First-principles data

With PET-MAD-S 1.6 (machine-learned potential), we obtain for RaN$_{2}$ (C2/c) (+0.75% biaxial strain in the (010) plane) a volume of 20.6 Å³ per atom.